Calculated properties

When In5As4P [R3m] is calculated with DFT (r2SCAN), the D_calc is 5.38 g/cm³, the ΔE vs. competing phases is 4 meV atom⁻¹ and the cohesive energy Ec is 3.06 eV atom⁻¹.

When BaRhPdInPb [P4/nmm] is calculated with DFT (r2SCAN), the D_calc is 8.91 g/cm³, the ΔE vs. competing phases is 100 meV atom⁻¹, the cohesive energy Ec is 3.88 eV atom⁻¹ and the density of states at the Fermi level is 0.47 per eV per atom.

When K2CaSnF6 [Pc] is calculated with r²SCAN+rVV10, the D_calc is 3.42 g/cm³ and the cohesive energy Ec is 4.45 eV atom⁻¹.

We ran DFT (r2SCAN) on Li13GaNb14O28 [P-3] and found that its D_calc is 5.77 g/cm³, its ΔE vs. competing phases is 59 meV atom⁻¹ and its cohesive energy Ec is 5.96 eV atom⁻¹.

We ran DFT (r2SCAN) on CoIr [Pmma] and found that its D_calc is 16.50 g/cm³, its ΔE vs. competing phases is 39 meV atom⁻¹, its cohesive energy Ec is 5.89 eV atom⁻¹ and its density of states at the Fermi level is 0.94 per eV per atom.

When La3V2N6 [I4/mmm] is calculated with DFT (r2SCAN), the D_calc is 6.58 g/cm³, the cohesive energy Ec is 6.07 eV atom⁻¹ and the density of states at the Fermi level is 0.25 per eV per atom.

When Co2WN3 [Imm2] is calculated with DFT (r2SCAN), the D_calc is 8.40 g/cm³, the ΔE vs. competing phases is 96 meV atom⁻¹, the cohesive energy Ec is 5.44 eV atom⁻¹ and the density of states at the Fermi level is 0.22 per eV per atom.

We ran DFT (r2SCAN) on Ti15VSi8 [P-3m1] and found that its D_calc is 4.63 g/cm³, its ΔE vs. competing phases is 74 meV atom⁻¹, its cohesive energy Ec is 5.32 eV atom⁻¹ and its density of states at the Fermi level is 0.26 per eV per atom.

When CaNi4Sb2 [I4/mcm] is calculated with DFT (r2SCAN), the D_calc is 7.60 g/cm³, the ΔE vs. competing phases is 15 meV atom⁻¹, the cohesive energy Ec is 4.06 eV atom⁻¹ and the density of states at the Fermi level is 0.57 per eV per atom.

We ran r²SCAN+rVV10 on NaCu2Ga3 [P4/nmm] and found that its D_calc is 5.39 g/cm³, its ΔE vs. competing phases is 153 meV atom⁻¹, its cohesive energy Ec is 3.10 eV atom⁻¹ and its density of states at the Fermi level is 0.29 per eV per atom.

We ran DFT (PBEsol) on WAl6 [Cmcm] and found that its D_calc is 4.92 g/cm³, its ΔE vs. competing phases is 101 meV atom⁻¹ and its density of states at the Fermi level is 0.40 per eV per atom.

When Ti18Al5Ge7N9 [Cm] is calculated with DFT (r2SCAN), the D_calc is 5.23 g/cm³, the cohesive energy Ec is 5.60 eV atom⁻¹ and the density of states at the Fermi level is 0.319 per eV per atom.

We ran DFT (r2SCAN) on LaMnTi2O6 [P42/nmc] and found that its D_calc is 5.62 g/cm³, its ΔE vs. competing phases is 41 meV atom⁻¹, its cohesive energy Ec is 6.53 eV atom⁻¹ and its density of states at the Fermi level is 0.22 per eV per atom.

When TiPt5Si [P4/mmm] is calculated with DFT (r2SCAN), the D_calc is 16.27 g/cm³, the ΔE vs. competing phases is 163 meV atom⁻¹, the cohesive energy Ec is 6.13 eV atom⁻¹ and the density of states at the Fermi level is 0.32 per eV per atom.

When Li3Ba3Sm2ScO9 [C222_1] is calculated with r²SCAN+rVV10, the D_calc is 5.90 g/cm³ and the ΔE vs. competing phases is 19 meV atom⁻¹.

When NiCuZn2 [Fm-3m] is calculated with DFT (r2SCAN), the D_calc is 8.76 g/cm³, the ΔE vs. competing phases is 14 meV atom⁻¹, the cohesive energy Ec is 3.03 eV atom⁻¹ and the density of states at the Fermi level is 0.37 per eV per atom.